3C-SiC (F-43m) with V on 6.25% of the Si sites (3.0×10²¹ cm⁻³), periodic array of neutral dopants, at the undoped r2SCAN lattice, site symmetry -42m, no spin-orbit coupling | r²SCAN (remark: not checked against measurements; another form is close in energy, and other methods may prefer it) | mean energy of the minority-spin V d level in the conduction band relative to the VBM 3.40 eV | bottom of the minority-spin V d level in the conduction band above the valence band edge 2.30 eV | E_top of the minority-spin V d conduction-band level − E_VBM 4.60 eV | occupancy of the minority-spin V d level in the conduction band 0.0 % | V projection of the minority-spin V d-like band in the CB 64 %
Ge (Fd-3m) with V on 3.12% of the Ge sites (1.4×10²¹ cm⁻³), periodic array of neutral dopants, at the undoped r2SCAN lattice, no spin-orbit coupling, conduction band edge taken at L | r²SCAN (remark: not checked against measurements) | mean energy of the minority-spin V d level in the conduction band relative to the VBM 2.28 eV | bottom of the minority-spin V d level in the conduction band above the valence band edge 1.16 eV | E_top of the minority-spin V d conduction-band level − E_VBM 3.56 eV | occupancy of the minority-spin V d level in the conduction band 0.0 % | V projection of the minority-spin V d-like band in the CB 36 %